Calculated properties

LDA run on PtNiNb in Pma2 finished: near-Fermi-level density of states (DOS, window half-width ≈ 0.4 eV) = 1.252 states/eV per atom, maximum local spin moment = 0.000 μB
HSE06 run on CdK2SiTe4 in Fmm2 finished: mass per unit volume = 4.478 g cm⁻³, average nearest-neighbor distance = 2.855 Å, unit-cell edge length a = 12.23 Å, b = 12.32 Å, unit-cell parameter c = 21.52 Å
GGA-PBEsol run on tetragonal WSrO4 finished: volume per atom = 14.5 Å3/atom
TPSSh run on MgTa2S4 in Imm2, at 12 GPa finished: calculated energy band gap = 0.61 eV
r2SCAN+D3(BJ) run on ordered SiS1.5Se0.5 in Fmm2, at 12 GPa finished: near-Fermi-level density of states (DOS, window half-width ≈ 0.2 eV) = 0.333 states/eV per atom
HSE06 run on Al4NPAs2 in P-4m2 finished: onset energy of strong light absorption (abs. coeff. 10/μm) = 3.234 eV, reflectance R at λ = 589 nm = 24.95 %, index of refraction n for 589 nm light = 2.995, extinction coefficient at 589 nm = 0.055, index of refraction n for 193 nm light = 2.387, extinction coefficient at 193 nm = 2.871
rSCAN run on SrMg2Au2Pb2 in R-3m (remark: doubtful: it includes the strain energy of another functional's geometry) finished: heat of formation = -0.46 eV/atom
vdW-DF-C09 run on PtHfSr2O6 in Fm-3m finished: heat of formation = -2.87 eV/atom
PBEsol+DMFT run on VTe3 in P2_1/m finished: largest long-lived d-shell local moment in the paramagnetic state = 0.812 μB, maximum equal-time d-shell moment = 2.051 μB, quasiparticle mass enhancement = 1.897
HSE06+D3(BJ) run on InGeS3 in C2/m, at 1 GPa finished: calculated energy band gap = 1.48 eV
SOGGA11 run on IrMn3 in I4/mmm finished: magnetic moment per atom = 0.00 μ_B/atom
r²SCAN run on Mo2CuZnO8 in P-1, at 4 GPa finished: volume per atom = 10.9 Å3/atom
M06-HF run on chalcopyrite-type CuPN2 finished: calculated energy band gap = 10.17 eV
r²SCAN run on Ru3V in Pm-3m finished: compression modulus = 300 GPa
vdW-DF run on Zn7CaO12 in Im-3, +3% (001) biaxial strain finished: near-Fermi-level density of states (DOS, window half-width ≈ 0.4 eV) = 0.920 states/eV per atom
SCAN run on CaMgMo2N6 in P1, +2% biaxial strain in the (010) plane finished: hole effective mass (harmonic mean over directions) = 1.023 m₀